crystal; symmetry; case; method; remark; conduction-band effective mass [m_0]
GeSi₂N₄; #6; at a pressure of 4.5 GPa; PBEsol; -; 0.43
AlAuSe₂; #31; uniaxial [100] strain of +2.4%; LDA; -; 0.29
W₄Se₅Te₃; #8; under biaxial strain of +0.8% in the (100) plane; PBE+D3(BJ); doubtful; 0.46
Pb₆SeS₅; #12; under biaxial strain of -1.5% in the (010) plane; PBE; doubtful; 0.15